At the r²SCAN+rVV10 level, NaAcSe₂ [I4₁/amd, #141] shows a volume per atom of 30 Å^3/atom.
According to r2SCAN, Sc₂Pd₂Sn [P4/mbm, #127] has a volume per atom of 19 Å^3/atom.
At the r2SCAN level, MnCu₄Zn₃ [R3̄m, #166] shows a volume per atom of 13 Å^3/atom.
At the r²SCAN+rVV10 level, MgTlBi [Pnma, #62] shows a volume per atom of 30 Å^3/atom.
At the r2SCAN level, LaMgCuGe2 [I-4m2] shows a volume per atom of 20 Å^3/atom.
At the r2SCAN level, Sc2Ni12As7 [P-6] shows a volume per atom of 13 Å^3/atom.
According to r2SCAN, SrAg(CO₃)₂ [C2/c, #15] has a volume per atom of 14 Å^3/atom.
According to r²SCAN+rVV10, Cs₃CuHf₂Te₁₀ [P1̄, #2] has a volume per atom of 37 Å^3/atom.
According to r2SCAN, La4GaAl [C2/m] has a volume per atom of 30 Å^3/atom.
At the r²SCAN+rVV10 level, Cs2TlBr3 [C2/m] shows a volume per atom of 43 Å^3/atom.
According to r2SCAN, Co₃Ga₇ [Im3̄m, #229] has a volume per atom of 15 Å^3/atom.
At the r2SCAN level, Ag₂CuO₂ [Immm, #71] shows a volume per atom of 13 Å^3/atom.
According to r²SCAN+U, CuGaCrO₄ [P4₁22, #91] has a volume per atom of 10 Å^3/atom.
At the r2SCAN level, ZrNb₂V₉ [R3̄m, #166] shows a volume per atom of 15 Å^3/atom.
At the r2SCAN level, Y₂ScRh₅Si₂ [P4/mbm, #127] shows a volume per atom of 17 Å^3/atom.
According to r²SCAN+U+rVV10, C₁₂H₂₄Ba₂Cl₂N₄NiO₁₈ [P1̄, #2] has a volume per atom of 11 Å^3/atom.